Simulation summary

| formula | space group | case | functional | cell volume per atom [Å³ per atom] |
|---|---|---|---|---|
| orthorhombic Ga2Al2As3Sb | Cmm2 | - | GFN1-xTB (tight binding) | 24 |
| triclinic BaSrB2Se5 | P1 | - | DFT (PBEsol) | 29 |
| monoclinic Mg2PbI6 | C2/m | - | rVV10 | 38 |
| MgZrPd2 | Fm-3m | - | DFT (PBEsol) | 17 |
| rhombohedral Zn2STe | R3m | - | Stillinger-Weber (force field) | 24 |
| trigonal LiYSTe | P3m1 | - | PET-MAD-S 1.6 (machine-learned potential) | 27 |
| monoclinic Mg2ScPd2 | C2/m | - | r2SCAN meta-GGA | 18 |
| Sn3Ge2C | I-4m2 | -2% uniaxial strain along [001] | DFT-LDA | 23 |
| cubic MgScNi4 | F-43m | - | DFT (PBEsol) | 13 |
| tetragonal ScTaGa | P4/nmm | - | PET-OMat-S (machine-learned potential) | 20 |
| tetragonal Pt3RhCu2Al6 | I4mm | biaxial ε_∥ = -2%, (001) plane | HSE06 hybrid DFT | 14 |
| B2 AlPt | Pm-3m | - | DFT (PBEsol) | 14 |